Calculated properties

Within GFN1-xTB (tight binding), GaAl3AsP2Sb [Amm2] is found to have an arithmetic mean of the Voigt and Reuss shear moduli of 28.02 GPa, a VRH Young's modulus of 74.06 GPa, a maximum zone-centre vibrational frequency of the computational cell of 405.3 1/cm, an enthalpy of mixing ΔH_mix from the Amm2 end members GaAl3As3Sb and GaAl3P3Sb of -15.16 meV atom⁻¹, a Hill-averaged Poisson ratio of 0.322 and a Vickers hardness HV from an empirical formula of 4.231 GPa. cubic HfRb2Br6 [Fm-3m] was studied in DFT (PBEsol), where its arithmetic mean of the Voigt and Reuss shear moduli equals 6.69 GPa, its VRH Young's modulus equals 17.02 GPa, its C11 equals 18.87 GPa, its C12 equals 9.31 GPa and its C44 equals 8.37 GPa.